Computed values

Formula; Symmetry; Case; Functional; Remark; Result
Hf₂PbSiO₈; I4̄m2, No. 119; -; GGA-PBEsol; -; direction-averaged hole mass mh (harmonic mean) 1.443 m_0
tetragonal germanium disulfide; I4̄2d, No. 122; (110) in-plane biaxial strain of -1.5%; GGA-PBEsol; -; "direction-averaged hole mass mh (harmonic mean) 0.569 m_0; strain energy 1.736 meV atom⁻¹; mean in-plane stress (negative in compression) -0.646 GPa"
K₂BiAsSnS₆; P3, No. 143; under biaxial strain of +3% in the (0001) plane, other dimensions fixed; DFT-LDA; -; "direction-averaged hole mass mh (harmonic mean) 0.858 m_0; strain energy 12.63 meV atom⁻¹; mean in-plane stress (negative in compression) 2.604 GPa"
cubic cesium antimonide; -; [110] axis strained uniaxially by -2%; r2SCAN meta-GGA; doubtful; direction-averaged hole mass mh (harmonic mean) 0.749 m_0
Y3In5N8; Cmm2; -2.4% biaxial strain in the (001) plane; rVV10; doubtful; direction-averaged hole mass mh (harmonic mean) 0.629 m_0
PbIn₂O₄; Ama2, No. 40; -; MS2; doubtful; direction-averaged hole mass mh (harmonic mean) 1.894 m_0
HfSnS₂Se₂; P3m1, No. 156; -; PBE+D3(BJ); -; direction-averaged hole mass mh (harmonic mean) 0.316 m_0
rocksalt magnesium oxide; -; -; AM05; -; direction-averaged hole mass mh (harmonic mean) 0.844 m_0